Task: estimate the PET-OMat-S (machine-learned potential) result for rhombohedral InGa$_6$N$_7$ in R3m.
Answer: C$_{44}$ 80.89 GPa, ν$_H$ 0.246, hardness (Vickers, empirical estimate) 14.29 GPa, polycrystalline longitudinal elastic wave velocity v$_l$ 6.811 km s⁻¹, S-wave velocity of the polycrystalline material 3.951 km s⁻¹ and Debye temperature (elastic) 564.7 K